Simulation summary

formula & space group & case & functional & remark & VBM depth below vacuum [eV] \\
\hline
(100) Fe2 Se2 Tl1 surface & I4/mmm, no. 139 & 3.6 Å film & HSE & doubtful & 3.66 \\